{"formula": "trigonal RaRu2O6", "sg": "P-31m, #162", "xc": "r2SCAN", "calculated density [g cm⁻³]": 6.20, "atomization energy per atom [eV atom⁻¹]": 5.03}
{"formula": "AgMnSbBr6", "sg": "Pnn2", "xc": "r²SCAN+U", "calculated density [g cm⁻³]": 4.77, "formation energy with respect to competing phases [meV/atom]": 42}
{"formula": "tetragonal PTeO4F", "sg": "P4/n, #85", "xc": "r²SCAN+rVV10", "calculated density [g cm⁻³]": 4.19, "formation energy with respect to competing phases [meV/atom]": -27, "atomization energy per atom [eV atom⁻¹]": 4.59}
{"formula": "cubic AuInBi", "sg": "F-43m, #216", "xc": "r2SCAN", "calculated density [g cm⁻³]": 10.82, "atomization energy per atom [eV atom⁻¹]": 2.77, "N(E_F) [per eV per atom]": 0.58}